Calculated properties

We ran r2SCAN ΔSCF on r2SCAN+rVV10 geometries on a surface Pt atom (bonded to 9 Pt, and to S of the adsorbate; 0.1 Å above the adsorbate-free surface's top heavy atom) beside intact adsorbed EtSH on adsorbate-free Pt(111) (coverage 0.94 per nm²) (remark: its lab check passed, but had no case like this) and found that its Pt 4f7/2 core-level binding energy (CLBE, Fermi-level reference, aligned to one measured peak) is 71.58 eV, its Pt 4f7/2 relative binding energy (substrate line set to zero) is 0.52 eV, its Pt 4f7/2 CLS in the initial-state approximation, relative to the substrate peak is 0.28 eV and its screening component of the substrate-referenced platinum 4f7/2 binding-energy shift is 0.24 eV.